compound  system  functional  remark  result
dried amorphous SiO2, with strained, exposed Si and 1.4 free OH per nm²  inhibitor layer of aniline (bound by aniline → C6H6N* + H*, opening a bond of the surface), 1.45 nm² cell, 0.7 molecules per nm²  r²SCAN+rVV10  one patch of a glass that a learned potential made; sensitive to the site; the slab has a lower form  slab E_HOMO (vacuum level = 0) -5.78 eV; slab CBM vs. vacuum -1.82 eV
Si(100)-2×1 with the dangling bond of every dimer atom saturated by one Cl  etch step (*Si)2(*SiCl)Si• + XeF2(g) → (*Si)2(*SiCl)SiF + XeF(g) (the dangling bond taking F from XeF2), 1.18 nm² cell  r²SCAN+rVV10  its k-points omit Γ, so the gap may be too wide  vacuum-aligned HOMO level of the starting slab -6.04 eV; LUMO level of the slab before the etch step (E_vac = 0) -4.92 eV; top of the slab's occupied states relative to vacuum at the end of the step, with any evolved gas removed -6.27 eV; lowest unoccupied energy level of the slab relative to vacuum after the reaction step and removal of any gaseous product -4.77 eV